Computed values

GaN (P63mc) with Hf on 1.39% of the Ga sites (6.1×10²⁰ cm⁻³), periodic array of neutral dopants, at the undoped r2SCAN lattice, no spin-orbit coupling; TASK on r2SCAN geometries (remark: the same calculation in HSE06 missed its lab check); Drude effective mass in the c direction of the dopant-free host with the same number of electrons in rigid bands 0.333 m0; optical effective mass normal to c of the undoped host at the same electron density in the rigid-band approximation 0.379 m0
wz-CdS (P6_3mc) with 2.78% Br substitution on the S sublattice, 5.5×10²⁰ cm⁻³, regular array of uncharged dopant atoms, r2SCAN+rVV10-optimized cell of the undoped host, spin-orbit effects omitted; LAK on r2SCAN geometries (remark: the same calculation in HSE06 missed its lab check); Drude effective mass in the c direction of the dopant-free host with the same number of electrons in rigid bands 0.364 m0; optical effective mass normal to c of the undoped host at the same electron density in the rigid-band approximation 0.393 m0